DFT results

Within HSE06, a (112̄0)-oriented Co₃Zn surface (P6̄m2) (7.5-Å-thick slab) (remark: doubtful: the cells may be in different spin or electronic states, so their differences needn't come from the stated change) is found to have a net magnetization of 1.4 μB/atom.

Within TM, a Hg atom occupying an Al lattice site in normal spinel magnesium aluminum oxide (1/16 substitution) (remark: doubtful: it includes the strain energy of another functional's geometry) is found to have a substitution energy of 9.4 eV.